Simulation summary

At the r2SCAN level, Sc$_{3}$FeB$_{7}$ [Cmcm, #63] shows a B$_{0}$ of 200 GPa.
According to r2SCAN+rVV10, Tl$_{2}$Ag$_{2}$NpSe$_{4}$ [C2/m, #12] has a distance between the nearest silver and selenium atoms of 2.61 angstrom, a distance between the nearest neptunium and selenium atoms of 2.85 angstrom and a distance between the nearest thallium and selenium atoms of 3.28 angstrom.
According to r2SCAN, LaMg$_{2}$AuIn [I4mm, #107] (remark: elastically unstable) has a crystallographic density D$_{x}$ of 6.65 g cm⁻³.
According to r2SCAN+U, FeV$_{2}$O$_{6}$ [P$\bar{1}$, #2] has an avg. Bader charge (Fe) of 1.62 e, an avg. Bader charge (V) of 2.32 e and an avg. Bader charge (O) of -1.04 e.
According to r2SCAN, Ti$_{2}$PdAl$_{3}$ [P6$_{3}$/mmc, #194] has an ε″ (interband, 3 eV) of 11 and an ε″ (interband, 5 eV) of 13.
According to r2SCAN, TlSc$_{2}$PuO$_{8}$ [Cmmm, #65] has a conduction-band effective mass of 15.00 mₑ.
According to r2SCAN, LaGeF7 [P21/c] has a valence-band separation E$_{v1}$ − E$_{v2}$ of 0.00 eV.
According to r2SCAN, Ag$_{2}$S$_{2}$O$_{7}$ [P$\bar{1}$, #2] has a calculated E$_{g}$ (direct) of 3.06 eV.